crystal & symmetry & case & functional & remark & result \\
\hline
Zn$_{4}$SeS$_{3}$ & P$\bar{4}$3m, No. 215 & Fe at an interstitial site (Fe$_\text{i}$), alloy with an ordered atomic arrangement & DD-RSH-CAM & a lower state may be missing; less sure for a partly filled d or f shell; a charge may not be stable; this method missed its lab check & (+1/-1) CTL above the VBM 3.60 eV; (+1/-1) CTL below the CBM 0.11 eV \\
fourth transition state for breaking the Si-O bond of SiF$_{3}$-OSi(OH)$_{3}$ by HF in water, with SiF$_{3}$-OSi(OH)$_{3}$ as a cluster model of SiO$_{2}$ & - & 6 further explicit waters, etchant at 1 mol/L, associative path; at this point: Si-O breaks and H transfer & ωB97M-V/SMD//B3LYP-D4 & - & Si-O WBO (bond to leaving group) 0.07; IAO charge on the central Si atom 2.03 e; leaving-oxygen IAO charge -0.91 e \\
reaction N2H4* → 2 NH2* on Rh(111) precovered with 1.9 (MeCp) per nm² & - & periodic surface cell of 1.57 square nanometres & harmonic transition-state theory on rev-vdW-DF2 & this method missed its lab check on clean surfaces' barriers & log10 k$_{fwd}$ (s⁻¹) at 200 °C 9.1; log10 k$_{fwd}$ (s⁻¹) at 300 °C 9.6; log10 k$_{fwd}$ (s⁻¹) at 400 °C 10.0; log10 of the reverse rate constant in s⁻¹ at 300 °C, per site at unit coverages -2.0 \\
polar orthorhombic (Pca21) Hf0.5Zr0.5O2 with Ba on 3.12% of the cation sites and W on 3.12% of the cation sites & - & stress-free, one quasi-random Hf15Zr15BaWO64 cell & HSE06 & - & ε$_{r}$^S (static, mean) 26.0; long-axis (a) static dielectric constant, strain-clamped 21.3; ε$_{b}$ at fixed strain (static) 28.6; ε$_{33}$^S (static, polar axis c) 28.0 \\
SiH$_{4}$* → SiH$_{3}$* + H* step on Co/Si-terminated CoSi(100) carrying 1.3 preadsorbed N,N'-diisopropylacetamidinate (iPr-amd) ligands per nm² & - & 1.56 nm² cell, iPr-amd: N,N'-diisopropylacetamidinate & r2SCAN+rVV10//rev-vdW-DF2 & not checked against measurements; it may split as it lands; the slab's lower magnetic state isn't used & Δ$_{r}$E for separately adsorbed species -0.58 eV \\
aqueous conversion of [Cd(H3SiO4)2(H2O)4] (octahedral, singlet, ligand bound by 2 O, protonated at O ×6) to [Cd(H3SiO4)2(H2O)3] (trigonal bipyramidal, singlet, ligand bound by 2 O, protonated at O ×6) & - & balanced by liquid water; ligand, in any protonation state: silicate & r2SCAN-D4/SMD//B3LYP-D4 with no outer waters & not checked against measurements & standard Gibbs energy change at 25 °C 14.9 kJ mol⁻¹ \\
Ni$_{2}$Al$_{3}$ & P$\bar{3}$m1, No. 164 & vacancy-mediated Ge diffusion, begun from Ge on an Ni site and an Ni vacancy, lowest pair configuration with Ge relocated to an Al site & optB86b-vdW on r2SCAN geometries & the same calculation in r2SCAN missed its lab check; an upper bound & extrinsic diffusion activation energy (fixed vacancy concentration) 2.41 eV \\
surface reaction (CH3)2NNH2(ads) → N(CH3)2(ads) + NH2(ads) on NH-covered Ir(111) (7.8 NH per nm²) & - & in-plane cell area 1.03 nm² & harmonic transition-state theory on optB88-vdW//rev-vdW-DF2 & the same calculation in rev-vdW-DF2 missed its lab check on clean surfaces' barriers; the layer has a lower arrangement that the search missed; may be too fast, as any rise to the separated fragments isn't counted & log10 k$_{fwd}$ (s⁻¹) at 200 °C 2.8; log10 k$_{fwd}$ (s⁻¹) at 300 °C 4.2; log10 k$_{fwd}$ (s⁻¹) at 400 °C 5.2 \\
bixbyite In2O3 & Ia-3 & Mo on In's site next to N on O's site, charge +1, spin 1/2, on the In site with 6 O at a mean 2.19 Å, about C1 symmetry, nucleus: N with 1 Mo at 1.76 Å and 3 In at 2.25 to 2.46 Å, part of the defect, 1.76 Å from the atom with the most spin & HSE06 & - & p-projected spin magnetization within the atom's PAW sphere -0.060 electrons \\
N3≡Ga• dangling bond near the SiO$_{2}$/Al$_{0.25}$Ga$_{0.75}$N polar-face interfaces & - & 0.6 Å into the Al0.25Ga0.75N from interface 1, the metal face, (0001), of Al0.25Ga0.75N against SiO2, total charge 0, reaction: Ga• + H2O → Ga-OH + H & HISS + transition-state theory with a kT/h prefactor & one path at one site in one model; the released atom ends up bonded, not free; not checked against measurements & lg(k$_{f}$/s⁻¹), ZPE-corrected, at 125 °C -10.1; lg(k$_{f}$/s⁻¹), ZPE-corrected, at 400 °C -0.5 \\
magnesium oxide (MgO) & - & Nb substitutional on Mg (Nb$_\text{Mg}$), charge +1, spin 1, about D4h symmetry, nucleus: Nb with 6 O at 2.11 to 2.18 Å, part of the defect and with the most spin & HSE06 & transition-metal guests' couplings missed their lab check; much of the isotropic part may be the PAW potential's error; the PAW potential put a test molecule's isotropic part far off; the orbital term is left out, and may be large & isotropic hyperfine parameter a(⁹³Nb) -251 MHz \\
non-crystalline In-Ga oxide of metal composition In:Ga = 3:1 & - & In atom (bonded to 5 O; to 6 O without the defect; 3.59 Å from the defect) at an O vacancy with one H 2.3 Å away (charge -1; as H on metal; the missing O was bonded to 4 In; the metals nearest to the vacant site are Ga at 1.6 Å, In at 2.2 Å, In at 2.3 Å, In at 2.6 Å and In at 3.7 Å) & HSE06 on r2SCAN geometries & such values missed their lab check, which had only other elements; a learned potential made the glass; it may ionize in a larger cell; metals trap two of the electrons, and in HSE06 such forms are almost never as stable as charge +1 & quadrupole coupling constant C_Q of ¹¹⁵In 351 MHz \\